Simulation summary

## Na₃CoO₃ [I4̄3m], -2.25% uniaxial strain along [001]
SevenNet-l3i5 (machine-learned potential) results
energy relative to the unstrained cell: 1.298 meV/atom
uniaxial stress, positive in tension: -1.194 GPa

## RbC₈ (rubidium graphite) [P6/mmm], -1.5% biaxial strain in the (0001) plane
CHGNet 0.3.0 (machine-learned potential) results
energy relative to the unstrained cell: 11.09 meV/atom
mean in-plane stress, positive in tension: -8.203 GPa

## MnFe₂Ni₃ [P2/m], +1% biaxial strain in the (001) plane
MACE-MPA-0 (machine-learned potential) results
energy relative to the unstrained cell: 2.465 meV/atom
mean in-plane stress, positive in tension: 3.341 GPa

## Zn2SO4 [P2/c], -0.75% biaxial strain in the (001) plane
MACE-MPA-0+D3(BJ) (machine-learned potential) results
energy relative to the unstrained cell: 0.185 meV/atom
mean in-plane stress, positive in tension: -0.272 GPa

## HfZrN2 [P-6m2], +3.6% uniaxial strain along [0001]
PET-MAD-S 1.6 (machine-learned potential) results
energy relative to the unstrained cell: 22.65 meV/atom
uniaxial stress, positive in tension: 17.15 GPa

## Ir₂ZnB₂ [I4/mmm], -3.6% biaxial strain in the (001) plane, other dimensions held
WC results
energy relative to the unstrained cell: 57.01 meV/atom

## Ba₄Zr₃SnO₁₂ [P4/mmm], +1% biaxial strain in the (001) plane
DFT (PBEsol) results
energy relative to the unstrained cell: 3.037 meV/atom
mean in-plane stress, positive in tension: 3.316 GPa

## rock-salt silver(I) bromide [Fm3̄m], +1% biaxial strain in the (111) plane
AM05 results
energy relative to the unstrained cell: 0.290 meV/atom
mean in-plane stress, positive in tension: 0.195 GPa

## α-tungstic oxide [P4/ncc], +3.6% biaxial strain in the (001) plane
DFT (PBEsol) results
energy relative to the unstrained cell: 23.48 meV/atom
mean in-plane stress, positive in tension: 10.70 GPa

## Cd₃Br₄Cl₂ [P1̄], -1.2% biaxial strain in the (100) plane
r2SCAN+D3(BJ) results
energy relative to the unstrained cell: 1.967 meV/atom
mean in-plane stress, positive in tension: -0.807 GPa

## Na₃Cl₂Br [P6̄m2], +3% biaxial strain in the (0001) plane, other dimensions held
DFT (r2SCAN) results
energy relative to the unstrained cell: 6.508 meV/atom
mean in-plane stress, positive in tension: 1.728 GPa

## GaSc₂AlB₂N₆ [Cm], -2% uniaxial strain along [100]
PET-MAD-S 1.6 (machine-learned potential) results
energy relative to the unstrained cell: 2.205 meV/atom
uniaxial stress, positive in tension: -3.294 GPa

## GeSi₇ [I4̄2m], -1.5% biaxial strain in the (001) plane, other dimensions held
GFN1-xTB (tight binding) results
energy relative to the unstrained cell: 6.137 meV/atom
mean in-plane stress, positive in tension: -3.065 GPa

## K₃Cd₂Cl₇ [I4/mmm], -1.5% biaxial strain in the (100) plane
MACE-MPA-0 (machine-learned potential) results
energy relative to the unstrained cell: 1.928 meV/atom
mean in-plane stress, positive in tension: -0.695 GPa

## In₃GaP₄ [P4̄m2], +1.6% biaxial strain in the (001) plane, other dimensions held
PBE+D3 results
energy relative to the unstrained cell: 5.067 meV/atom
mean in-plane stress, positive in tension: 2.224 GPa

## PtAgCu₃ [R3m], +2.4% biaxial strain in the (11-20) plane
EAM (force field) results
energy relative to the unstrained cell: 9.142 meV/atom
mean in-plane stress, positive in tension: 4.468 GPa